Computed values

Task: estimate the B3LYP-D4/C-PCM with no outer waters result for [Y(NO3)(OH)(H2O)5]+ in water (distorted dodecahedral, singlet, ligand bound by 2 O; ligand, in any protonation state: nitrate).
Answer: largest harmonic wavenumber 3836 cm^-1

Q: What does B3LYP-D4/C-PCM with no outer waters give for aqueous [Mn(H3SiO4)2(H2O)4] (octahedral, sextet, ligand bound by 2 O, protonated at O ×6; ligand, in any protonation state: silicate)?
A: The largest harmonic wavenumber is 3835 cm^-1.